[r2SCAN+rVV10] Hf(NMe2)4/IrO2(110), bare surface, coverage 0.83 per nm², reacted: split into HfC8H23N4 (on Ir and O) and H (on Ir), 1 C-H bond opened (remark: the thin slab distorts): total Bader charge of the atoms originally in the adsorbate = 1.22 e, Δφ upon adsorption = -2.00 eV